Calculated properties

crystal, space group, system, method, remark, result
okayamalite (Ca₂SiB₂O₇), -, Ge_B defect, DD-RSH-CAM, -, charge-state transition level (−/+) referenced to the VBM 6.04 eV; charge-state transition level (−/+) under the CBM 3.74 eV; charge-state transition level (3−/−) referenced to the VBM 7.62 eV; charge-state transition level (3−/−) under the CBM 2.16 eV
alpha-AlF₃, R3̄c, Ruᵢ defect, HSE, further charges may be stable, charge-state transition level (3+/4+) referenced to the VBM 0.60 eV; charge-state transition level (3+/4+) under the CBM 9.92 eV; charge-state transition level (2+/3+) referenced to the VBM 3.17 eV; charge-state transition level (2+/3+) under the CBM 7.35 eV; charge-state transition level (+/2+) referenced to the VBM 5.26 eV; charge-state transition level (+/2+) under the CBM 5.26 eV